Simulation summary

Task: estimate the mBEEF result for a two-dimensional crystal of AgBrCl [Cm] (N = 3 layers) (remark: doubtful).
Answer: E_vac − EF 6.71 eV